First-principles data

- O loss from adsorbed HCOOH to give CHOH* and O* on Ru(0001) after preadsorption of 1.9 C5H5 per nm², surface cell area 1.59 nm²: harmonic transition-state theory on rev-vdW-DF2 (remark: this method missed its lab check on clean surfaces' barriers; an adsorbed state may be short-lived) common logarithm of the rate constant of the back reaction in s⁻¹ per site, at 300 °C and unit coverages 1.7